Computed values

Cd2SnSiAs4 (I-4)
functional: r²SCAN with spin–orbit coupling
remark: The undoped crystal's own electrons and holes change the coefficient by 10 μV/K or more up to 10¹⁸ per cm³ at 600 K and up to 10¹⁹ at 900 K, and the second set's often at heavier doping and lower temperature too. Those values hang on the gap, and on giving electrons and holes the same relaxation time. r2SCAN usually makes a gap too narrow. HSE06 gives these bands a gap of 0.89 eV
Seebeck coefficient at zero doping and T = 300 K: -701 uV/K
Seebeck coefficient at zero doping and T = 600 K: -335 uV/K
Seebeck coefficient at zero doping and T = 900 K: -216 uV/K

HfZrO₄ (I4₁md)
functional: DFT (r2SCAN)
n_o: 2.254
refractive index n_c (E ∥ c): 2.134